{"formula": "alpha-quartz SiO2", "sg": "P3_221", "case": "(O_{i} + O_{i}) complex, charge -1, spin 1/2, about C1 symmetry, nucleus: O with 2 Si at 1.60 to 1.61 Å, 2.63 Å from the atom with the most spin", "xc": "hybrid DFT (HSE06)", "oxygen-17 hyperfine interaction tensor eigenvalue closest to zero [MHz]": -3.04, "¹⁷O HFC principal value A_ii (second largest in magnitude) [MHz]": -3.14, "¹⁷O HFC principal value A_ii (greatest in magnitude) [MHz]": -7.07, "core-polarization contribution to the ¹⁷O isotropic hyperfine coupling constant [MHz]": 0.71}
{"formula": "baddeleyite-type HfO2", "case": "Nb_{Hf}, charge -1, spin 1, about C1 symmetry, nucleus: O with 3 Hf at 2.13 to 2.21 Å and 1 Nb at 2.22 Å, 2.22 Å from the atom with the most spin", "xc": "hybrid DFT (HSE06)", "oxygen-17 hyperfine interaction tensor eigenvalue closest to zero [MHz]": 1.64, "¹⁷O HFC principal value A_ii (second largest in magnitude) [MHz]": -1.78, "¹⁷O HFC principal value A_ii (greatest in magnitude) [MHz]": 4.63, "core-polarization contribution to the ¹⁷O isotropic hyperfine coupling constant [MHz]": 1.15}
{"formula": "α-Al2O3", "sg": "R-3c", "case": "Cu_{i}, charge 0, spin 1/2, about C1 symmetry, nucleus: O with 4 Al at 1.87 to 2.00 Å, 1.89 Å from the atom with the most spin", "xc": "hybrid DFT (HSE06)", "remark": "this charge is never the stable one", "oxygen-17 hyperfine interaction tensor eigenvalue closest to zero [MHz]": -28.3, "¹⁷O HFC principal value A_ii (second largest in magnitude) [MHz]": -28.4, "¹⁷O HFC principal value A_ii (greatest in magnitude) [MHz]": -35.3, "core-polarization contribution to the ¹⁷O isotropic hyperfine coupling constant [MHz]": 1.08}